Crystal & Case & Method & Remark & Result \\
\hline
amorphous Ga-Zn-O with Ga:Zn = 1:5 & Zn atom (bonded to 4 O at 1.93 to 1.97 Å), defect-free quenched configuration #2 & LAK on r²SCAN geometries & such values missed their lab check; a learned potential made the glass & zinc-67 quadrupolar coupling C_Q -6.7 MHz \\
amorphous InGaZnO_x (In/Ga/Zn molar ratio 1/3/6) & Zn atom (bonded to 4 O; 3.72 Å from the defect) at interstitial H (charge -1; as H on metal; nearest metals Ga at 1.6 Å, Zn at 2.1 Å, In at 2.7 Å, Zn at 3.2 Å and Ga at 3.3 Å) & LAK on r²SCAN geometries & such values missed their lab check; a learned potential made the glass; usually not the lowest form at this charge; includes a lasting rearrangement of the glass & zinc-67 quadrupolar coupling C_Q 43.4 MHz \\
InGaZnO4 (amorphous, low density, 5.24 g/cm³) & Zn atom (neighbours O at 1.97, 2.00 and 2.03 Å; H at 1.66 Å; nearest metal Zn at 2.80 Å; 1.66 Å from the defect) at interstitial H (charge -1; as H on metal; nearest metals Zn at 1.7 Å, Zn at 1.8 Å, Ga at 3.3 Å, In at 3.5 Å and In at 3.6 Å) & HSE06 on r²SCAN geometries & such values missed their lab check; a learned potential made the glass; usually not the lowest form at this charge; includes a lasting rearrangement of the glass & zinc-67 quadrupolar coupling C_Q -13.6 MHz; asymmetry η_Q of the quadrupole coupling tensor 0.25 \\
amorphous In-Ga-Zn oxide (In:Ga:Zn = 2:1:3) & Zn atom (bonded to 4 O; to 5 O without the defect; 3.77 Å from the defect) at interstitial H (charge +1; as a hydroxyl; nearest metals Zn at 2.3 Å, In at 2.3 Å, Zn at 2.4 Å, Ga at 2.7 Å and Zn at 3.0 Å) & HSE06 on r²SCAN geometries & such values missed their lab check; a learned potential made the glass & zinc-67 quadrupolar coupling C_Q -23.5 MHz \\
amorphous In-Zn-O with In:Zn = 1:3 & Zn atom (bonded to 4 O; 2.86 Å from the defect) at an O vacancy (charge 0; the missing O was bonded to 3 In and 1 Zn; nearest metals In at 2.0 Å, In at 2.0 Å, In at 2.7 Å, Zn at 2.7 Å and Zn at 2.9 Å) & HSE06 on r²SCAN geometries & such values missed their lab check; a learned potential made the glass; it may ionize in a larger cell; the sign means little, as η is near 1 & zinc-67 quadrupolar coupling C_Q -17.8 MHz \\
amorphous Ga-Zn-O with Ga:Zn = 2:1 & Zn atom (bonded to 4 O; 2.09 Å from the defect) at an O vacancy holding one H (charge +1; as H on metal; the missing O was bonded to 2 Ga and 2 Zn; nearest metals Ga at 1.8 Å, Zn at 2.1 Å, Ga at 2.4 Å, Zn at 2.6 Å and Ga at 3.4 Å) & LAK on r²SCAN geometries & such values missed their lab check; a learned potential made the glass; the sign means little, as η is near 1 & zinc-67 quadrupolar coupling C_Q 29.5 MHz \\
amorphous InGaZnO_x (In/Ga/Zn molar ratio 1/1/2) & Zn atom (bonded to 4 O; 2.88 Å from the defect) at interstitial H (charge -1; as a hydroxyl; nearest metals Zn at 2.5 Å, Zn at 2.5 Å, Zn at 2.6 Å, Ga at 2.7 Å and In at 2.8 Å) & DFT (r2SCAN) & such values missed their lab check; a learned potential made the glass; metals trap two of the electrons, and in HSE06 such forms are almost never as stable as charge +1; includes a lasting rearrangement of the glass & zinc-67 quadrupolar coupling C_Q -27.4 MHz; asymmetry η_Q of the quadrupole coupling tensor 0.79 \\
amorphous InGaZnO_x (In/Ga/Zn molar ratio 1/3/2) & Zn atom (bonded to 4 O at 1.93 to 2.01 Å), defect-free quenched configuration #5 & HSE06 on r²SCAN geometries & such values missed their lab check; a learned potential made the glass & zinc-67 quadrupolar coupling C_Q 12.5 MHz \\
amorphous In-Ga-Zn oxide (In:Ga:Zn = 3:1:2) & Zn atom (bonded to 4 O; 3.62 Å from the defect) at interstitial H (charge +1; as a hydroxyl; nearest metals Zn at 2.4 Å, In at 2.5 Å, In at 2.7 Å, Ga at 3.0 Å and In at 3.0 Å) & DFT (r2SCAN) & such values missed their lab check; a learned potential made the glass & zinc-67 quadrupolar coupling C_Q 21.8 MHz; asymmetry η_Q of the quadrupole coupling tensor 0.65 \\
amorphous Ga-Zn-O with Ga:Zn = 1:2 & Zn atom (bonded to 4 O at 1.90 to 2.03 Å), defect-free quenched configuration #2 & r²SCAN with semicore states & such values missed their lab check; a learned potential made the glass & zinc-67 quadrupolar coupling C_Q 20.3 MHz \\
amorphous InGaZnO_x (In/Ga/Zn molar ratio 1/1/4) & Zn atom (bonded to 4 O; 3.50 Å from the defect) at interstitial H (charge -1; as H on metal; nearest metals In at 1.8 Å, Ga at 2.4 Å, Zn at 2.6 Å, Zn at 2.7 Å and Ga at 3.3 Å) & DFT (r2SCAN) & such values missed their lab check; a learned potential made the glass; usually not the lowest form at this charge & zinc-67 quadrupolar coupling C_Q -17.6 MHz; asymmetry η_Q of the quadrupole coupling tensor 0.51 \\
amorphous InGaZnO_x (In/Ga/Zn molar ratio 1/2/1) & Zn atom (bonded to 4 O; to 5 O without the defect; 3.99 Å from the defect) at an O vacancy (charge +2; the missing O was bonded to 1 In and 2 Ga; nearest metals Ga at 2.1 Å, In at 2.4 Å, Ga at 2.5 Å, Ga at 3.2 Å and Ga at 3.4 Å) & HSE06 on r²SCAN geometries & such values missed their lab check; a learned potential made the glass; the sign means little, as η is near 1 & zinc-67 quadrupolar coupling C_Q -18.9 MHz \\
amorphous InGaZnO_x (In/Ga/Zn molar ratio 5/1/3) & Zn atom (bonded to 4 O; 3.92 Å from the defect) at interstitial H (charge -1; as a hydroxyl; nearest metals Zn at 2.4 Å, In at 2.5 Å, In at 2.6 Å, In at 2.9 Å and In at 3.1 Å) & HSE06 on r²SCAN geometries & such values missed their lab check; a learned potential made the glass; it may ionize in a larger cell; metals trap two of the electrons, and in HSE06 such forms are almost never as stable as charge +1; includes a lasting rearrangement of the glass & zinc-67 quadrupolar coupling C_Q 24.4 MHz \\
amorphous InGaZnO_x (In/Ga/Zn molar ratio 2/1/1) & Zn atom (bonded to 4 O; 3.69 Å from the defect) at an O vacancy holding one H (charge +1; as H on metal; the missing O was bonded to 2 In and 1 Ga; nearest metals In at 2.1 Å, In at 2.1 Å, Ga at 2.8 Å, Zn at 3.7 Å and Ga at 3.9 Å) & HSE06 on r²SCAN geometries & such values missed their lab check; a learned potential made the glass; includes a lasting rearrangement of the glass & zinc-67 quadrupolar coupling C_Q 22.7 MHz \\
amorphous InGaZnO_x (In/Ga/Zn molar ratio 3/1/1) & Zn atom (bonded to 4 O at 1.93 to 2.01 Å), defect-free quenched configuration #2 & DFT (r2SCAN) & such values missed their lab check; a learned potential made the glass & zinc-67 quadrupolar coupling C_Q 22.0 MHz; asymmetry η_Q of the quadrupole coupling tensor 0.59 \\
amorphous InGaZnO_x (In/Ga/Zn molar ratio 4/2/3) & Zn atom (bonded to 4 O at 1.91 to 2.02 Å), defect-free quenched configuration #1 & HSE06 on r²SCAN geometries & such values missed their lab check; a learned potential made the glass & zinc-67 quadrupolar coupling C_Q -23.7 MHz \\
amorphous In-Zn-O with In:Zn = 1:1 & Zn atom (bonded to 4 O at 1.95 to 2.00 Å), defect-free quenched configuration #3 & DFT (r2SCAN) & such values missed their lab check; a learned potential made the glass & zinc-67 quadrupolar coupling C_Q 9.8 MHz; asymmetry η_Q of the quadrupole coupling tensor 0.46 \\
amorphous InGaZnO_x (In/Ga/Zn molar ratio 2/1/2) & Zn atom (neighbours O at 1.97, 2.01 and 2.03 Å; H at 1.61 Å; nearest metal Ga at 3.05 Å; 1.61 Å from the defect) at an O vacancy holding two H (charge +2; as one H on metal and a hydroxyl; the missing O was bonded to 2 In, 1 Ga and 1 Zn; nearest metals Zn at 1.9 Å, In at 2.2 Å, Ga at 2.4 Å, In at 2.6 Å and Zn at 3.2 Å) & LAK on r²SCAN geometries & such values missed their lab check; a learned potential made the glass & zinc-67 quadrupolar coupling C_Q -19.7 MHz; asymmetry η_Q of the quadrupole coupling tensor 0.87 \\
amorphous InGaZnO_x (In/Ga/Zn molar ratio 5/1/6) & Zn atom (bonded to 4 O; 2.78 Å from the defect) at interstitial H (charge +1; as a hydroxyl; nearest metals In at 2.5 Å, In at 2.7 Å, In at 2.7 Å, Zn at 2.8 Å and Zn at 3.0 Å) & LAK on r²SCAN geometries & such values missed their lab check; a learned potential made the glass & zinc-67 quadrupolar coupling C_Q 24.3 MHz \\